Simulation summary

[HSE06 on r2SCAN geometries] amorphous InGaZnO4 of low density (5.53 g/cm³), O atom (bonded to 3 In and 1 Ga; 2.93 Å from the defect) at interstitial H (charge +1; as a hydroxyl; nearest metals Ga at 2.3 Å, Ga at 2.3 Å, Zn at 2.5 Å, In at 2.9 Å and In at 3.0 Å) (remark: such values missed their lab check; a learned potential made the glass; includes a lasting rearrangement of the glass): quadrupole coupling C_Q of ¹⁷O = 3.04 MHz